Simulation summary

[HSE06 on r2SCAN+rVV10 geometries] Gd-doped polar orthorhombic Hf0.5Zr0.5O2 (Pca2₁) with Gd on 6.25% of cation sites and charge-compensating vacancies on 1.56% of O sites, clamped to the polar phase's (001) plane at 0% biaxial strain, in its own lowest orientation, one quasi-random Hf15Zr15Gd2O63 cell (remark: not checked against measurements; 4f levels left out): calculated band-gap energy (counting any defect levels) = 4.87 eV
[LDA] Ga-doped wurtzite Al0.75Sc0.25N with Ga on 8.33% of cation sites, (0001) film at -2% biaxial strain, one quasi-random Al32Sc12Ga4N48 cell (remark: the same calculation in HSE06 missed its lab check): calculated band-gap energy (counting any defect levels) = 3.62 eV
[HSE] Mg and Zr co-doped wurtzite AlN (16.7% and 16.7% of cation sites, respectively), stress-free, one quasi-random Al32Mg8Zr8N48 cell (remark: this method missed its lab check): calculated band-gap energy (counting any defect levels) = 3.23 eV
[HSE06 on r2SCAN+rVV10 geometries] brookite TiO2 with 2 Al for Ti and 2 Ta for Ti in 8 formula units, lowest arrangement found, stress-free, space group P1 (remark: not checked against measurements; the brookite cell's phonons weren't tested): calculated band-gap energy = 4.30 eV
[HSE06 on r2SCAN+rVV10 geometries] Ca-substituted Pbca HfO2 (antipolar orthorhombic), Ca/(all cations) = 3.12%, compensating O vacancy site fraction = 1.56%, clamped to the polar phase's (001) plane at -2% biaxial strain, in its own lowest orientation, one quasi-random Hf31CaO63 cell (remark: not checked against measurements): calculated band-gap energy (counting any defect levels) = 5.51 eV
[LDA] La,Gd-codoped polar orthorhombic (Pca2_1) HfO2 with La on 6.25% and Gd on 6.25% of the cation sites and compensating vacancies on 3.12% of the O sites, stress-free, one quasi-random Hf28La2Gd2O62 cell (remark: not checked against measurements; 4f levels left out): calculated band-gap energy (counting any defect levels) = 3.80 eV
[HSE] wurtzite GaN with Mg on 25% of the cation sites and Nb on 12.5% of the cation sites, stress-free, one quasi-random Ga30Mg12Nb6N48 cell (remark: this method missed its lab check): calculated band-gap energy (counting any defect levels) = 2.50 eV
[HSE] monoclinic (P21/c) ZrO2 with Sc on 6.25% of the cation sites and compensating vacancies on 1.56% of the O sites, stress-free, one quasi-random Zr30Sc2O63 cell (remark: not checked against measurements): calculated band-gap energy (counting any defect levels) = 5.02 eV
[LDA] Be-doped rock-salt MgO (6 Be replacing Mg in 16 formula units), lowest arrangement found, stress-free, space group P1 (remark: not checked against measurements; the rock-salt cell is probably only metastable; the rock-salt cell is far from its ideal form): calculated band-gap energy = 3.93 eV
[HSE06 on r2SCAN+rVV10 geometries] ZrO2 + 9.38 at.% Ce (cation basis), orthorhombic Pbca, antipolar, stress-free, one quasi-random Zr29Ce3O64 cell (remark: not checked against measurements): calculated band-gap energy (counting any defect levels) = 4.05 eV
[HSE06 on r2SCAN+rVV10 geometries] Ba-substituted perovskite SrTiO3 (1 Ba on Sr sites per 4 formula units), (110) film clamped to the lattice of SrRuO3, space group Pm (remark: not checked against measurements; functionals give different space groups; for one orientation of the dopants): calculated band-gap energy = 3.47 eV
[rev-vdW-DF2 with spin-orbit coupling] AbbA BaC structure of the antiparallel (AP) bilayer with HfSe2 above GaSe, sites lettered from the bottom, anions in capitals, strained to a common lattice (remark: not checked against measurements): calculated band-gap energy = 0.38 eV
[GGA-PBEsol] Ga-doped polar orthorhombic ZrO2 (Pca2₁) with Ga on 12.5% of cation sites and charge-compensating vacancies on 3.12% of O sites, (001) film at 0% biaxial strain, one quasi-random Zr28Ga4O62 cell (remark: not checked against measurements; the polar phase is strongly distorted): calculated band-gap energy (counting any defect levels) = 3.75 eV
[r2SCAN+rVV10] wurtzite AlN with In on 41.7% of the cation sites, stress-free, one quasi-random Al28In20N48 cell (remark: the same calculation in HSE06 missed its lab check): calculated band-gap energy (counting any defect levels) = 2.12 eV
[LDA] Y-doped tetragonal (P42/nmc) Hf0.5Zr0.5O2 with Y on 12.5% of cation sites and compensating vacancies on 3.12% of O sites, clamped to the polar phase's (111) plane at 0% biaxial strain, in its own lowest orientation, one quasi-random Hf14Zr14Y4O62 cell (remark: not checked against measurements; the tetragonal cell is distorted, and is tetragonal only on average): calculated band-gap energy (counting any defect levels) = 3.81 eV
[HSE06 on r2SCAN+rVV10 geometries] wurtzite Al0.75Sc0.25N with B on 8.33% of the cation sites, (0001) film at -1% biaxial strain, one quasi-random Al32Sc12B4N48 cell, uniform polarization reversal through the layered hexagonal structure: calculated band-gap energy (at the transition state) = 2.99 eV
[HSE06 on r2SCAN+rVV10 geometries] tetragonal P42/nmc phase of HfO2 in which zirconium replaces 25% of the cations and fills consecutive cation planes normal to the polar phase's a axis one at a time, stress-free, Hf24Zr8O64 cell: calculated band-gap energy (counting any defect levels) = 6.07 eV
[HSE06 on r2SCAN+rVV10 geometries] P21/c monoclinic phase of Hf0.5Zr0.5O2 with La dopants at 6.25% of cation sites and charge-neutralizing O vacancies at 1.56% of sites, clamped to the polar phase's (001) plane at +1% biaxial strain, in its own lowest orientation, one quasi-random Hf15Zr15La2O63 cell (remark: not checked against measurements): calculated band-gap energy (counting any defect levels) = 5.05 eV
[r2SCAN+rVV10] Ce-doped monoclinic ZrO2 (P21/c) with 12.5% of the cations substituted and the dopants clustered on neighboring sites, stress-free, Zr28Ce4O64 cell (remark: not checked against measurements): calculated band-gap energy (counting any defect levels) = 2.41 eV
[HSE] polar orthorhombic (Pca21) HfO2 with uncompensated vacancies on 3.12% of the O sites, stress-free, Hf32O62 cell (remark: not checked against measurements): calculated band-gap energy (counting any defect levels) = 2.13 eV
[HSE] Lu-doped wurtzite AlN with Lu on 33.3% of cation sites, stress-free, one quasi-random Al32Lu16N48 cell (remark: this method missed its lab check): calculated band-gap energy (counting any defect levels) = 4.24 eV
[r2SCAN+rVV10] gadolinium-doped zinc blende AlN, 25 at.% on the cation sublattice, stress-free, one quasi-random Al36Gd12N48 cell (remark: the same calculation in HSE06 missed its lab check; 4f levels left out): calculated band-gap energy (counting any defect levels) = 3.11 eV
[LDA] B-doped wurtzite GaN with B on 12.5% of cation sites, stress-free, one quasi-random Ga42B6N48 cell (remark: the same calculation in HSE06 missed its lab check): calculated band-gap energy (counting any defect levels) = 2.45 eV
[HSE06 on r2SCAN+rVV10 geometries] layered hexagonal (held flat) GaN with Y on 16.7% of the cation sites, clamped to the wurtzite phase's (0001) plane at -3% biaxial strain, one quasi-random Ga40Y8N48 cell (remark: this method missed its lab check): calculated band-gap energy (counting any defect levels) = 2.41 eV
[HSE06 on r2SCAN+rVV10 geometries] Zn and Zr co-doped wurtzite AlN (16.7% and 16.7% of cation sites, respectively), (0001) film at -3% biaxial strain, one quasi-random Al32Zn8Zr8N48 cell (remark: this method missed its lab check): calculated band-gap energy (counting any defect levels) = 2.81 eV
[r²SCAN] non-polar orthorhombic (Pbcn) HfO2 with Pb on 9.38% of the cation sites and compensating vacancies on 4.69% of the O sites, stress-free, one quasi-random Hf29Pb3O61 cell (remark: not checked against measurements): calculated band-gap energy (counting any defect levels) = 3.80 eV
[r²SCAN] Ca and Hf co-doped wurtzite GaN (8.33% and 8.33% of cation sites, respectively), (0001) film at 0% biaxial strain, one quasi-random Ga40Ca4Hf4N48 cell (remark: the same calculation in HSE06 missed its lab check): calculated band-gap energy (counting any defect levels) = 2.06 eV
[HSE06 on r2SCAN+rVV10 geometries] B-doped wurtzite Al0.67Sc0.33N with B on 4.17% of cation sites, stress-free, one quasi-random Al30Sc16B2N48 cell (remark: this method missed its lab check): calculated band-gap energy (counting any defect levels) = 3.95 eV
[HSE06 on r2SCAN+rVV10 geometries] Y-doped polar orthorhombic Hf0.5Zr0.5O2 (Pca2₁) with Y on 6.25% of cation sites and charge-compensating vacancies on 1.56% of O sites, (001) film at -3% biaxial strain, one quasi-random Hf15Zr15Y2O63 cell, uniform polarization reversal with oxygen crossing the cation planes, through Pbcm: calculated band-gap energy (at the transition state) = 4.75 eV
[LDA] Hf0.25Zr0.75O2 + 3.12 at.% Ce (cation basis), orthorhombic Pbca, antipolar, stress-free, one quasi-random Zr24Hf7CeO64 cell (remark: not checked against measurements): calculated band-gap energy (counting any defect levels) = 2.32 eV
[HSE06 on r2SCAN+rVV10 geometries] C-substituted ZrO2 (monoclinic, P21/c) with a C cation fraction of 3.12%, stress-free, one quasi-random Zr31CO64 cell (remark: not checked against measurements): calculated band-gap energy (counting any defect levels) = 5.20 eV
[LDA] P42/nmc tetragonal ZrO2 containing 3.12% aluminum and 3.12% tantalum on the metal sites, stress-free, one quasi-random Zr30AlTaO64 cell (remark: not checked against measurements): calculated band-gap energy (counting any defect levels) = 3.76 eV